Q: What does r²SCAN and HSE06 give for BaAg2ZnF8 (P-1)?
A: The wavenumber ν̃ of the most intense IR line is 382 cm-1, the integrated intensity of the strongest infrared absorption band is 755 km/mol, the total infrared absorption intensity is 2745 km/mol and the frequency of the highest polar LO mode is 516 cm-1.

Task: estimate the r²SCAN+U and HSE06 result for bonshtedtite (CFeNa₃O₇P).
Answer: wavenumber ν̃ of the most intense IR line 1533 cm-1, integrated intensity of the strongest infrared absorption band 1151 km/mol, total infrared absorption intensity 6910 km/mol and frequency of the highest polar LO mode 1588 cm-1

Q: What does r²SCAN give for AlNbO₄ (C2/m)?
A: The wavenumber ν̃ of the most intense IR line is 509 cm-1, the integrated intensity of the strongest infrared absorption band is 1469 km/mol, the total infrared absorption intensity is 7252 km/mol and the frequency of the highest polar LO mode is 1041 cm-1.

Q: What does r²SCAN+rVV10 and r²SCAN give for rock-salt BaSe?
A: The wavenumber ν̃ of the most intense IR line is 111 cm-1, the integrated intensity of the strongest infrared absorption band is 376 km/mol, the total infrared absorption intensity is 376 km/mol and the frequency of the highest polar LO mode is 175 cm-1.
Experimentally, it has a zone-centre LO phonon of 156 cm⁻¹.